DFT results

When an unsaturated bond on a Ga atom bonded to three N atoms, close to the interface of SiO$_2$ on the polar faces of Al$_{0.25}$Ga$_{0.75}$N (0.6 Å into the Al0.25Ga0.75N from interface 1, the metal face, (0001), of Al0.25Ga0.75N against SiO2, total charge 0, reaction: Ga• + H2O → Ga-OH + H) is calculated with r²SCAN+rVV10 (remark: one path at one site in one model; the released atom ends up bonded, not free; may include a change elsewhere in the stack; not checked against measurements), the energy of the transition state with respect to the neutral dangling bond plus free H$_2$O is -0.14 eV. We ran r²SCAN+rVV10 on a Ge dangling bond (backed by two Ge and one O) near the interface of SiO2 on Ge(001) (0.6 Å into the Ge from interface 1, total charge 0, reaction: Ge• + H2O → Ge-OH + H) (remark: one path at one site in one model; the bonds that change differ from those named; the released atom ends up bonded, not free; not checked against measurements) and found that its energy of the transition state with respect to the neutral dangling bond plus free H$_2$O is 0.58 eV and its E$_{FS}$ relative to neutral DB + H$_2$O(g) is 0.32 eV.